Simulation summary

r²SCAN predicts that MoGeO2 (C2/m) has a Fermi velocity averaged over the Fermi surface of 6.505 10⁵ m/s. LDA+SOC gives cubic CdSn (Pm3̄m) (remark: doubtful) a Fermi velocity averaged over the Fermi surface of 11.64 10⁵ m/s. GGA-PBEsol predicts that YAg (P63/mmc) (remark: doubtful) has a Fermi velocity averaged over the Fermi surface of 3.903 10⁵ m/s. WC predicts that tetragonal MgCu₂Sn (P4/mmm) (remark: doubtful) has a Fermi velocity averaged over the Fermi surface of 10.36 10⁵ m/s. GGA-PBEsol predicts that tetragonal ZrPd (P4/nmm) (remark: doubtful) has a Fermi velocity averaged over the Fermi surface of 3.056 10⁵ m/s. r²SCAN gives rhombohedral Ag₂In (R3m) (remark: doubtful) a Fermi velocity averaged over the Fermi surface of 10.29 10⁵ m/s. GGA-PBEsol predicts that orthorhombic CaGe (Cmcm) (under biaxial strain of +3% in the (001) plane, other dimensions fixed) (remark: doubtful) has a Fermi velocity averaged over the Fermi surface of 3.803 10⁵ m/s. DFT-LDA gives tetragonal Sc₂VZn (P4/mmm) (lattice parameters set to Sc₂NbZn values) (remark: doubtful) a Fermi velocity averaged over the Fermi surface of 2.101 10⁵ m/s. optB86b-vdW predicts that Zr2TiAu (P4/mmm) (+0.8% biaxial strain in the (100) plane) (remark: doubtful) has a Fermi velocity averaged over the Fermi surface of 2.653 10⁵ m/s. N12 predicts that L10 AuCu (P4/mmm) (-2.4% uniaxial strain along [001], other dimensions held) (remark: doubtful) has a Fermi velocity averaged over the Fermi surface of 9.892 10⁵ m/s. vdW-DF2 predicts that orthorhombic ordered W₀.₅Mo₀.₅Rh (Pmmm) (remark: doubtful) has a Fermi velocity averaged over the Fermi surface of 5.225 10⁵ m/s. vdW-DF-cx gives tetragonal Y₂RuZn (P4/mmm) (remark: doubtful) a Fermi velocity averaged over the Fermi surface of 4.682 10⁵ m/s.